Calculated properties

* the gas-phase dissociative ionization e⁻ + Hf(NHMe)(NMe2)3 → Hf(NHMe)(NMe2)2⁺ + NMe2 + 2 e⁻: r2SCAN-D4//ωB97X-D3(BJ) (remark: not checked against measurements) thermochemical threshold energy at 0 K 9.14 eV
* amorphous In-Ga-Zn oxide (In:Ga:Zn = 2:1:3), O atom (neighbours Ga at 1.92 Å (which has 5 O), In at 2.06 Å (5 O), In at 2.19 Å (5 O); 2.34 Å from the defect) at interstitial H (charge -1; as H on metal; nearest metals Zn at 1.6 Å, In at 1.9 Å, Zn at 2.4 Å, Zn at 2.5 Å and Ga at 2.9 Å): LAK on r2SCAN geometries (remark: such values missed their lab check; a learned potential made the glass; usually not the lowest form at this charge) quadrupole coupling C_Q of ¹⁷O 5.51 MHz, field-gradient asymmetry η 0.40
* SiF₄ on rutile SnO₂(110) with a fluorinated surface of 4.7 terminal and 4.7 bridging F per nm², molecular adsorption, coverage 0.78 nm⁻²: r2SCAN+rVV10 shortest nonbonded distance from adsorbate Si to surface F 2.81 Å, largest change in Si-F bond length on adsorption 0.008 Å
* bare TiN(100) surface, S atom (in SH; bonded to H, and to 2 Ti of the surface) of the adsorbed product of the step H2S → SH* + H* (H2S dissociates at a bond to H), coverage 0.86 × 10¹⁴ cm⁻²: RPBE ΔSCF on r2SCAN+rVV10 geometries (remark: not checked against measurements; the product may have lower forms) core-level S 2p3/2 binding-energy shift (relative to S bonded to 2 H in gaseous H2S, after adding the adsorbate-free surface's work function) -5.76 eV
* CH₃CH₂I* → C₂H₅* + I* on Rh(111) with 5.0 × 10¹⁴ I atoms/cm² present beforehand, 1.01 nm² surface supercell: RPBE//rev-vdW-DF2 (remark: any barrier to entering the layer is left out) energy of the transition state relative to the gas-phase reactant 1.60 eV
* α-cristobalite SiO₂(101) surface with 4.9 single silanol groups/nm², reaction O-SiHCl2* + H2O → O-SiCl2(OH)* + H2 (co-reactant's ligand exchange; following O-H* + SiHCl3 → O-SiHCl2* + HCl; the grafted Si is bonded to one O of the surface), 1.63 nm² surface cell: transition-state theory on HSE06-D3(BJ)//r2SCAN+rVV10 with a CCSD(T) cluster correction (remark: r2SCAN+rVV10 missed its lab check on barriers) log10 of the rate of crossing the barrier in s⁻¹ (from the gas at 1 Torr, per free site, 100 °C) -11.1, log10 of the rate of crossing the barrier in s⁻¹ (from the gas at 1 Torr, per free site, 200 °C) -8.6, log10 of the rate of crossing the barrier in s⁻¹ (from the gas at 1 Torr, per free site, 300 °C) -7.1, log10 of the rate of crossing the barrier in s⁻¹ (from the gas at 1 Torr, per free site, 400 °C) -5.9, log10 of the rate constant of crossing the barrier in s⁻¹ (from the adsorbed state, 100 °C) -8.7, log10 of the rate constant of crossing the barrier in s⁻¹ (from the adsorbed state, 200 °C) -4.6
* rutile TiO2 (P42/mnm), Ru on Ti's site, charge +1, spin 3/2, about D2h symmetry, nucleus: O with 1 Ru at 1.96 Å and 2 Ti at 1.99 Å, 1.96 Å from the atom with the most spin, mean of 2 alike: hybrid DFT (HSE06) isotropic ¹⁷O hyperfine coupling a -0.46 MHz, axial ¹⁷O hyperfine coupling b (A∥ = a + 2b) 2.76 MHz, quadrupole coupling eQVzz/h of ¹⁷O -4.43 MHz, field-gradient asymmetry η 0.46, net spin on the atom (in its Voronoi cell) 0.083 electrons, net p spin on the atom (in its PAW sphere) 0.056 electrons
* Si vacancy (V_Si) near the Al₂O₃/4H-SiC(0001) interface, 3.3 Å into 4H-SiC from interface 1 (Si face, (0001), 4H-SiC/Al₂O₃), site bonded to 4 C: hybrid DFT (HSE06) (remark: one site in one model) net spin moment (charge state -1) 3 μB, shortest distance across the vacancy, C-C (charge state -1) 3.30 Å, largest Hirshfeld spin of one atom, on C (charge state -1) 0.52 μB
* 4H-SiC (P63mc) with Mn on 2.78% of the Si sites (1.3×10²¹ cm⁻³), periodic array of neutral dopants, site beside 4 C (quasi-cubic), at the undoped r2SCAN lattice, site symmetry 3m, no spin-orbit coupling: HSE06 on r2SCAN geometries (remark: not checked against measurements; another form is close in energy, and other methods may prefer it) magnetic moment per dopant 3 μB, magnetic moment on Mn 3.32 μB, magnetic moment on Mn's neighbors -0.41 μB
* amorphous In-Ga-Zn oxide (In:Ga:Zn = 3:2:1), O atom (bonded to 1 In, 2 Ga and 1 Zn at 1.98 to 2.15 Å), defect-free, quenched sample 6: r2SCAN with semicore states (remark: such values missed their lab check; a learned potential made the glass) quadrupole coupling C_Q of ¹⁷O 2.11 MHz
* fluorinated (-111) surface of monoclinic HfO₂, carrying 18.3 F per nm², after 4.6 exchanges per nm², each of an O for 2 F, one impact of a neutral 25 eV Ar atom, at normal incidence, lateral offsets 0.85 Å from F (2.1 Å down from the top) and 1.61 Å from Hf (2.9 Å down from the top), surface at 0 K: r2SCAN molecular dynamics (remark: not checked against measurements; one trajectory, not a mean) number of the slab's bonds left broken 0.00
* zinc-blende GaP (F-43m), interstitial H, net spin 1 μB at charge 0 and 0 μB at charge -1, in a metastable form at charge -1: hybrid DFT (HSE06) (remark: one charge is never the lowest (negative U)) mass-weighted displacement ΔQ between the charge states (0/-1) 2.54 amu^½ Å, largest displacement of an atom between the charge states (0/-1) 0.24 Å
* reaction Ru(C6H6)(chd)* → Ru(cyclo[CH2CHCHCHCHCH])(C6H6)* + H* on Al/Ru-terminated RuAl(110), chd: 1,3-cyclohexadiene: RPBE//rev-vdW-DF2 (remark: the barrier may be too low, as DFT didn't follow the whole path) energy of the transition state relative to the gas-phase reactant 0.93 eV
* reaction Ti(N(CH3)2)2Cl2* → Ti(CH3NCH2)(N(CH3)2)Cl2* + H* on Si-terminated C49-TiSi2(021) (axes a < c < b): RPBE//rev-vdW-DF2 (remark: the barrier may be too low, as DFT didn't follow the whole path; the reactant is unbound in this method, so this means little) activation barrier from the adsorbed reactant 1.04 eV
* one Pd atom filling a single Co vacancy 0.1 Å beneath the Co/Si-terminated (100) facet of CoSi: RPBE on rescaled rev-vdW-DF2 geometries (remark: the same calculation in rev-vdW-DF2 missed its lab check on pure metals) segregation energy (from the like site 4.3 Å deep, negative if this site is favored) -1.32 eV
* CH₃O adsorbed on Ru(0001) already carrying 2.9 PF₃ adsorbates per square nanometre, 1.02 nm² surface supercell: rev-vdW-DF2 net Bader charge on the adsorbate -0.43 e, work function change on adsorption -0.39 eV, highest harmonic wavenumber of the adsorbate 3031 cm-1